DFT results

crystal	symmetry	theory	remark	hole mass (harmonic mean over directions) [m_e]
HgAgAsTe3	Cc, No. 9	DFT (PBE)	doubtful	0.351